Computed values

## LiSbO3 (R-3c), (11-20) surface, 10.4 Å film
HSE06 hybrid DFT results
theoretical minimum direct band gap: 2.860 eV

## BaSr3Ti4O12 (P4/mmm, #123), Ca atom occupying a Sr lattice site (CaSr) (site 1 of 2), 1 in 6
PET-OMat-S (machine-learned potential) results
energy of substitution: 0.35 eV

## Ga2Al2BAs5 (11-20) (R3m, #160), 5.8 Å film
HSE06 hybrid DFT results
theoretical band gap: 0.53 eV

## michenerite (PdBiTe)
r2SCAN+SOC results
average DOS within approximately ±0.4 eV of the Fermi level: 0.452 states/eV per atom

## FeCoNi2 (P-3m1, #164)
SevenNet-0 (machine-learned potential) results
bulk elastic modulus: 189 GPa

## InGa2Al3P6 (P3m1), neutral P vacancy (next to 3 Al and 1 Ga), 48-atom cell
DD-r2SCANH results
theoretical energy gap between occupied and unoccupied states: 0.000 eV

## Sr3PtPd8 (C2/m, #12), neutral native Sr interstitial (Sr(i)), 36-atom cell
HSE06 hybrid DFT results
average DOS within approximately ±0.4 eV of the Fermi level: 0.398 states/eV per atom

## NbAu4, (0001)-oriented slab, about 12 Å thick ({111} on the underlying cubic axes)
MGGAC results
work function φ: 4.86 eV